Computed values

Task: estimate the PBEsol at r2SCAN's lattice result for a nearest-neighbor N_{O}–C_{O} pair in β-Ga2O3 (charge -1, at a 3-fold site of O, C1 but nearly Cs symmetry).
Answer: C–N bond length at the defect 1.542 Å

Task: estimate the r2SCAN+rVV10 result for a C atom (in C4H10N; bonded to N and 3 C) of reacted SiH2(NHtBu)2 (split into C4H12NSi (on Hf and O) and C4H10N (on Hf)) on bare, unpassivated (-111) surface of the monoclinic polymorph of HfO2 (0.76 nm⁻² coverage) (remark: other products may be lower).
Answer: bond length d(C-N) 1.47 Å, d_C-C 1.53 Å and height along the surface normal, measured from the adsorbate-free slab's topmost heavy atom 2.1 Å

Task: estimate the r2SCAN+rVV10 result for a C atom (in C10H24MoN3; bonded to N and 3 C; one of 2 alike) of the adsorbed product of the step Si-H* + Mo(NtBu)2(NMe2)2 → Si-Mo(NtBu)2(NMe2)* + HNMe2 on 2×1-reconstructed Si(100) slab with both atoms of every dimer singly H-terminated (0.85 nm⁻² coverage) (remark: the product may have lower forms).
Answer: bond length d(C-N) 1.45 Å, d_C-C 1.53 Å and height along the surface normal, measured from the adsorbate-free slab's topmost heavy atom 3.8 Å

Q: What does RPBE at r2SCAN's lattice give for a nearest-neighbor C_{Si}–Al_{Si} pair in β-Si3N4 in P6_3/m, no. 176 (Cs geometry, charge q = -1)?
A: The defect bond length d_C-N (shortest) is 1.452 Å.

Task: estimate the r2SCAN+rVV10 result for a C atom (in C10H28N5Ta; bonded to N, and to 3 Ir of the surface) of reacted Ta(NMe2)5 (split into C10H28N5Ta (on Ir and O) and 2 × H (on Ir)) on Ir(111), with a quarter layer of O in fcc hollows (2×2) (coverage 0.98 per nm²) (remark: other products may be lower).
Answer: bond length d(C-N) 1.32 Å, smallest r(C–Ir) to a substrate atom 2.02 Å, d_max(C–Ir_surf) 2.09 Å and height along the surface normal, measured from the adsorbate-free slab's topmost heavy atom 0.3 Å

Q: What does r2SCAN+rVV10 give for a C atom (bonded to N and 3 C; one of 2 alike) of gaseous 1,4-di-tert-butyl-1,4-diazabutadiene (tBu-dad) (free molecule)?
A: The bond length d(C-N) is 1.46 Å and the d_C-C is 1.53 Å.

Q: What does r2SCAN+rVV10 give for a C atom (bonded to 2 N and C; one of 2 alike) of gaseous bis(N,N'-diisopropylacetamidinato)magnesium (Mg(iPr-amd)2) (isolated molecule)?
A: The bond length d(C-N) is 1.33 Å and the d_C-C is 1.51 Å.

Task: estimate the r2SCAN+rVV10 result for a C atom (bonded to 2 N, and to O of the surface) of intact adsorbed 1,3-dimethylimidazol-2-ylidene on Ru(0001), with a quarter layer of O in hcp hollows (2×2) (coverage 0.99 per nm²) (remark: a bond of the surface opens).
Answer: bond length d(C-N) 1.43 Å, C(adsorbate)-O(surface) bond distance 1.25 Å and height along the surface normal, measured from the adsorbate-free slab's topmost heavy atom 0.8 Å

Task: estimate the HSE06 at r2SCAN's lattice result for a C_{i} center in wurtzite AlN (Cs geometry, charge q = 0) (remark: the ground state's spin is unsure).
Answer: C–N bond length at the defect 1.303 Å

Task: estimate the r2SCAN+rVV10 result for a C atom (in C6H6N; bonded to N and 2 C) of the adsorbed product of the step OH* + aniline → NHPh* + H2O on hydroxylated anatase TiO2(001), with 4.7 terminal OH per nm² (coverage 0.78 per nm²) (remark: the real surface's full reconstruction is left out; the product may have lower forms).
Answer: bond length d(C-N) 1.38 Å, d_C-C 1.41 Å and height along the surface normal, measured from the adsorbate-free slab's topmost heavy atom 1.3 Å

Q: What does r2SCAN+rVV10 give for a C atom (in a molecule with no bond to the surface; bonded to N and 2 C) of intact adsorbed aniline on non-crystalline SiO2 carrying 4.1 Si-CH3 terminations per nm² of surface (0.69 nm⁻² coverage) (remark: one small patch, and a learned potential made the glass)?
A: The bond length d(C-N) is 1.38 Å, the d_C-C is 1.40 Å and the height along the surface normal, measured from the adsorbate-free slab's topmost heavy atom is -1.6 Å.

Task: estimate the PBEsol at r2SCAN's lattice result for a nearest-neighbor C_{B}–C_{B} pair in c-BN (Cs geometry, charge q = +1).
Answer: defect bond length d_C-N (shortest) 1.427 Å and average distance to 3 neighbouring N atoms from the defect C whose closest N is further away 1.454 Å